Computed values

compound; space group; theory; mean-field critical temperature [K]; Weiss constant θ [K]; bandwidth of spin-wave excitations [meV]
monoclinic CuPd5; C2/m; r2SCAN; 240; 239; 612